ωB97X-D3(BJ) predicts that the reactant complex of the gas-phase protolysis Hf(N(CH3)2)3Cp + N2H4 → Hf(N(CH3)2)3(NH2NH) + CpH (calculated as a singlet) has a distance between the Hf and C atoms whose bond is broken in the reaction of 2.51 angstrom, a Mayer bond order (MBO) of the Hf–C bond cleaved during the reaction of 1.70, a distance between the H and N atoms whose bond is broken in the reaction of 1.01 angstrom, a Mayer bond order (MBO) of the H–N bond cleaved during the reaction of 0.95, a d(Hf–N) for the bond formed by the reaction of 2.52 angstrom and a Mayer bond order of the Hf–N bond formed in the reaction of 0.36.